Simulation summary

Q: What does PBEsol on r2SCAN geometries give for an extra Ni atom in amorphous In2O3 (Fermi level at mid-gap) (remark: not checked against measurements; a learned potential made the glass)?
A: The most stable charge state is 3 e.